First-principles data

Formula	Space group	Theory	Result
RbSrAu2Sb2	P-3m1	DFT-r2SCAN	lowest principal value of ρ_e-ph at 300 K from the r2SCAN functional 13.68 μΩ cm; resistivity anisotropy ρ_max/ρ_min (r2SCAN) 2001.27; ρ_ph(77 K) from Ziman's formula with r2SCAN 4.19 μΩ cm; r2SCAN phonon-limited TCR at 300 K 0.35 % per K; r2SCAN Drude scattering time τ at 300 K 19.2 fs; intraband plasma energy at the r2SCAN level 3.52 eV
Pt2BeSi3	P-4m2	DFT-r2SCAN	lowest principal value of ρ_e-ph at 300 K from the r2SCAN functional 21.40 μΩ cm; resistivity anisotropy ρ_max/ρ_min (r2SCAN) 1.27; ρ_ph(77 K) from Ziman's formula with r2SCAN 3.82 μΩ cm; phonon-limited TCR at 300 K 0.37 % per K; r2SCAN Drude scattering time τ at 300 K 4.7 fs; intraband plasma energy at the r2SCAN level 6.71 eV
Ti2TlC	P63/mmc	DFT-r2SCAN	lowest principal value of ρ_e-ph at 300 K from the r2SCAN functional 8.95 μΩ cm; resistivity anisotropy ρ_max/ρ_min (r2SCAN) 5.23; ρ_ph(77 K) from Ziman's formula with r2SCAN 1.22 μΩ cm; r2SCAN phonon-limited TCR at 300 K 0.42 % per K; Drude transport lifetime τ_tr at T = 300 K 31.2 fs; intraband plasma energy at the r2SCAN level 3.58 eV
CaPd5	P6/mmm	DFT-r2SCAN	lowest principal value of ρ_e-ph at 300 K from the r2SCAN functional 16.85 μΩ cm
AcPd3	R-3m	DFT-r2SCAN	lowest principal value of ρ_e-ph at 300 K from the r2SCAN functional 39.89 μΩ cm; resistivity anisotropy ρ_max/ρ_min (r2SCAN) 1.71; ρ_ph(77 K) from Ziman's formula with r2SCAN 10.22 μΩ cm; r2SCAN phonon-limited TCR at 300 K 0.341 % per K; Drude transport lifetime τ_tr at T = 300 K 14.2 fs; intraband plasma energy at the r2SCAN level 2.73 eV
MgIr2Al	P4/mmm	DFT-r2SCAN	lowest principal value of ρ_e-ph at 300 K from the r2SCAN functional 2.09 μΩ cm
rock salt ScAs	-	DFT-r2SCAN	lowest principal value of ρ_e-ph at 300 K from the r2SCAN functional 18.05 μΩ cm; resistivity anisotropy ρ_max/ρ_min (r2SCAN) 1; ρ_ph(77 K) from Ziman's formula with r2SCAN 1.78 μΩ cm; r2SCAN phonon-limited TCR at 300 K 0.39 % per K; r2SCAN Drude scattering time τ at 300 K 40.2 fs; intraband plasma energy at the r2SCAN level 2.59 eV
LiPd2Sn	Fm-3m	DFT-r2SCAN	lowest principal value of ρ_e-ph at 300 K from the r2SCAN functional 9.26 μΩ cm
Zr2SnB2	P-6m2	DFT-r2SCAN	lowest principal value of ρ_e-ph at 300 K from the r2SCAN functional 8.30 μΩ cm; resistivity anisotropy ρ_max/ρ_min (r2SCAN) 1.65; ρ_ph(77 K) from Ziman's formula with r2SCAN 1.14 μΩ cm; r2SCAN phonon-limited TCR at 300 K 0.406 % per K; r2SCAN Drude scattering time τ at 300 K 21.9 fs; intraband plasma energy at the r2SCAN level 4.84 eV
MoAlB MAB phase	-	DFT-r2SCAN	lowest principal value of ρ_e-ph at 300 K from the r2SCAN functional 12.09 μΩ cm; resistivity anisotropy ρ_max/ρ_min (r2SCAN) 6.58; ρ_ph(77 K) from Ziman's formula with r2SCAN 1.82 μΩ cm; r2SCAN phonon-limited TCR at 300 K 0.439 % per K; r2SCAN Drude scattering time τ at 300 K 22.8 fs; intraband plasma energy at the r2SCAN level 3.14 eV
Li2RhH2	I4/mmm	DFT-r2SCAN	lowest principal value of ρ_e-ph at 300 K from the r2SCAN functional 7.26 μΩ cm
CaOsAsF	P4/nmm	DFT-r2SCAN	lowest principal value of ρ_e-ph at 300 K from the r2SCAN functional 24.69 μΩ cm; resistivity anisotropy ρ_max/ρ_min (r2SCAN) 465.91; ρ_ph(77 K) from Ziman's formula with r2SCAN 6.91 μΩ cm; r2SCAN phonon-limited TCR at 300 K 0.353 % per K; Drude transport lifetime τ_tr at T = 300 K 16.4 fs; intraband plasma energy at the r2SCAN level 2.84 eV
CuSe	F-43m	DFT-r2SCAN	lowest principal value of ρ_e-ph at 300 K from the r2SCAN functional 18.65 μΩ cm; resistivity anisotropy ρ_max/ρ_min (r2SCAN) 1; ρ_ph(77 K) from Ziman's formula with r2SCAN 3.59 μΩ cm; r2SCAN phonon-limited TCR at 300 K 0.352 % per K; r2SCAN Drude scattering time τ at 300 K 7.8 fs; intraband plasma energy at the r2SCAN level 5.79 eV
BaIn4	I4/mmm	DFT-r2SCAN	lowest principal value of ρ_e-ph at 300 K from the r2SCAN functional 22.10 μΩ cm; resistivity anisotropy ρ_max/ρ_min (r2SCAN) 2.86; ρ_ph(77 K) from Ziman's formula with r2SCAN 6.41 μΩ cm; r2SCAN phonon-limited TCR at 300 K 0.34 % per K; Drude transport lifetime τ_tr at T = 300 K 11.4 fs; intraband plasma energy at the r2SCAN level 3.90 eV
CsCl-type ThTe	-	DFT-r2SCAN	lowest principal value of ρ_e-ph at 300 K from the r2SCAN functional 8.54 μΩ cm; resistivity anisotropy ρ_max/ρ_min (r2SCAN) 1; ρ_ph(77 K) from Ziman's formula with r2SCAN 1.68 μΩ cm; r2SCAN phonon-limited TCR at 300 K 0.35 % per K; Drude transport lifetime τ_tr at T = 300 K 30.9 fs; intraband plasma energy at the r2SCAN level 4.31 eV
NbBeB	P63/mmc	DFT-r2SCAN	lowest principal value of ρ_e-ph at 300 K from the r2SCAN functional 10.89 μΩ cm; resistivity anisotropy ρ_max/ρ_min (r2SCAN) 1.04; ρ_ph(77 K) from Ziman's formula with r2SCAN 0.76 μΩ cm; phonon-limited TCR at 300 K 0.482 % per K; r2SCAN Drude scattering time τ at 300 K 51.1 fs; intraband plasma energy at the r2SCAN level 2.93 eV